Computed values

Crystal; Space group; System; Theory; Remark; Electron affinity (EA) [eV]; observed
Rb2PdP2(100) surface; Cmcm, no. 63; 6.5 Å thick film; HSE06 hybrid DFT; -; 0.73; -
SnAt2; P6_3mc, no. 186; sheet, 3 layers thick; DFT-LDA; -; 4.38; -
CaSn2S5; Pmmn, no. 59; sheet, thickness 1 layer; optB88-vdW; -; 5.19; -
InGa3Se4; P2/m, no. 10; sheet, 2 layers thick; HSE06+D3; -; 3.80; -
La2CrO6(001) surface; C2/c, no. 15; 4.0 Å thick film; DFT (PBEsol); -; 2.90; -
alpha-HoSF(100) surface; -; 7.5 Å thick film; DFT (PBEsol); -; 5.61; -
NbSiC2(100) surface; Pmn2_1, no. 31; 6.3 Å thick film; HSE06 hybrid DFT; -; 4.08; -
Rb2CuAuCl2Br4(100) surface; I4/mmm, no. 139; 11.1 Å thick film; HISS; -; 5.46; -
low cristobalite (silica); -; (001) face, 8.8 Å thick film; DFT (PBEsol); -; 4.45; SiO2 (amorphous): electron affinity 0.9 eV (298 K)
Al2GaB3N6(10-10) surface; P31m, no. 157; 12.8 Å thick film; DFT-LDA; -; 2.69; -
Rb4Hg2O(010) surface; C2/m, no. 12; 8.5 Å thick film; DFT-LDA; doubtful: the cells may differ in a second way, such as a distortion that only some of them made, so their differences needn't come from the stated change; 2.02; -
K2SnBr4; C2/m; (100) surface, 6.2 Å film; HSEsol; -; 2.11; -
MgZnS2(110) surface; I-42d, no. 122; 7.8 Å thick film; HISS; -; 2.82; -
CsTlO2(11-20) surface; R-3m, no. 166; 3.5 Å thick film; WC; -; 2.57; -
LaZnPO(100) surface; P4/nmm, no. 129; 10.0 Å thick film; HSE06 hybrid DFT; -; 2.49; -
RbBa2TaO5(100) surface; Immm, no. 71; 8.1 Å thick film; HSE12; -; 0.75; -